Simulation summary

Crystal  Symmetry  System  Functional  Remark  Isotropic hyperfine coupling constant a_iso for ¹¹⁵In [MHz]  Axial hyperfine parameter b for indium-115 (with A∥ = a + 2b) [MHz]
bixbyite diindium trioxide  -  vanadium substituting for indium, charge +1, spin 1/2, on the In site with 6 O at a mean 2.19 Å, about C2 symmetry, nucleus: In with 6 O at 2.11 to 2.26 Å, 3.83 Å from the atom with the most spin, mean of 2 alike  r2SCAN on HSE06 geometries  the isotropic part lacks core polarization  28.7  0.63
zinc-blende InP  F-43m  vacancy of P next to interstitial H, charge +1, spin 1/2, about Cs symmetry, nucleus: In with 3 P at 2.56 to 2.60 Å, with the most spin  r2SCAN on HSE06 geometries  this charge is never the stable one; the isotropic part lacks core polarization; in a test radical the isotropic part was over 25% off the all-electron value  2662  122